Computed values

compound & symmetry & system & theory & remark & principal ⁷³Ge hyperfine value (smallest in size) [MHz] & principal ⁷³Ge hyperfine value (middle in size) [MHz] & principal ⁷³Ge hyperfine value (largest in size) [MHz] \\
\hline
rutile GeO2 & P42/mnm & Al on Ge's site next to Ga on Ge's site, charge 0, spin 1, about Cs symmetry, nucleus: Ge with 6 O at 1.83 to 1.95 Å, 1.95 Å from the atom with the most spin & HSE & the isotropic part lacks core polarization & 4.13 & 4.34 & 4.68 \\
diamond-cubic Ge & Fd-3m & point defect $\mathrm{Mo_{Ge}}$, at the measured lattice, charge 0, spin 1, about Td symmetry, nucleus: Ge with 4 Ge at 2.45 Å, 4.03 Å from the atom with the most spin, mean of 12 alike & HSE & the isotropic part lacks core polarization & -5.43 & -5.44 & -6.26 \\